Computed values

- h-BN (P6₃/mmc), H–Si defect pair (Hᵢ–Si_B), at the measured lattice, charge +1, spin 1/2, about Cs symmetry, nucleus: N with 3 B at 1.44 to 1.45 Å, 3.63 Å from the atom with the most spin, mean of 2 alike: HSE06 (remark: this charge is never the stable one) isotropic ¹⁴N hyperfine coupling a 2.22 MHz, axial ¹⁴N hyperfine coupling b (A∥ = a + 2b) 0.50 MHz, quadrupole coupling eQVzz/h of ¹⁴N -0.04 MHz, net spin on the atom (in its Voronoi cell) 0.011 electrons, net s spin on the atom (in its PAW sphere) 0.001 electrons, net p spin on the atom (in its PAW sphere) 0.004 electrons
- an O vacancy with added Se near the interface of amorphous SiO2 on amorphous InGaZnO4, 1.3 Å into the amorphous InGaZnO4 from interface 1: TASK (remark: one site in one model; one charge is only metastable; the glass itself may hold the carrier; the passivant doesn't stay bonded at the defect; includes a wider rearrangement of the stack; an unsure charge correction; the same calculation in HSE06 missed its lab check) transition level above valence band of amorphous InGaZnO4 (+5/+4) -0.20 eV
- CH₃CH₂I* → CH₃CHI* + H* step on the (0001) facet of Ru precovered with 1.3 DMPD per nm², 1.59 nm² cell, dmpd: 2,4-dimethylpentadienyl: harmonic transition-state theory on rev-vdW-DF2 (remark: this method missed its lab check on clean surfaces' barriers; only an estimate, as no saddle converged; further bonds break past the saddle) log10 of the forward rate constant in s⁻¹ (200 °C) 4.2, log10 of the forward rate constant in s⁻¹ (300 °C) 5.7, log10 of the forward rate constant in s⁻¹ (400 °C) 6.8, log10 of the backward rate constant in s⁻¹ (300 °C, per site at unit coverages) 5.3
- AlN(101̄0) with one NH₂ on each surface Al atom and one H on each surface N atom, C atom (in C9H17N2Zr; bonded to H, 2 C and Zr; one of 5 alike) of the adsorbed product of the step N-H* + ZrCp(NMe2)3 → N-Zr(C5H5)(NMe2)2* + HNMe2, areal coverage of 1.08 per square nanometer: PBEsol ΔSCF on r2SCAN+rVV10 geometries (remark: its lab check passed, but had no case like this; the product may have lower forms) core-level C 1s binding energy (from the vacuum level of the adsorbate-free surface, calibrated to one measured line) 288.49 eV